At the rev-vdW-DF2//r2SCAN+rVV10 level, MoF6 adsorbed on amorphous Si<sub>3</sub>N<sub>4</sub> with F and NH surface densities of 4.3 and 4.3 nm⁻², respectively (1.16 nm² supercell) (remark: not checked against measurements; one patch of a glass that a learned potential made; the slab has a lower form) shows a molecular adsorption energy, E(surface + molecule) − E(surface) − E(molecule) of -0.32 eV.